Within DFT (PBEsol), ZnInAsS (space group No. 160) is found to have a Voigt–Reuss–Hill shear modulus of 26.82 GPa, an E_VRH of 70.18 GPa, an elastic stiffness constant C11 of 100.7 GPa, an elastic stiffness constant C12 of 42.24 GPa, an elastic stiffness constant C13 of 37.25 GPa and an elastic stiffness constant C33 of 115.5 GPa.
K₂Li₄PSb (space group No. 25) was studied in HISS+SOC (remark: without LO-TO splitting), where its top zone-centre optical mode equals 462 1/cm.